CdIn2Se4 [P-42m], -3.6% uniaxial strain along [100]; PBEsol; lowest optical phonon at the zone centre (negative if imaginary) 49.24 cm⁻¹
InGaPSb [P3m1, No. 156], under 3 GPa pressure; PET-OMAD-S+D3(BJ) (machine-learned potential); lowest optical phonon at the zone centre (negative if imaginary) 33.65 cm⁻¹
NaInBr4 [P3m1], -1.5% uniaxial strain along [11-20]; optB88-vdW; lowest optical phonon at the zone centre (negative if imaginary) 28.30 cm⁻¹
Ba3Y2S6 [I4/mmm]; PET-MAD-S 1.6+D3(BJ) (machine-learned potential); lowest optical phonon at the zone centre (negative if imaginary) 27.49 cm⁻¹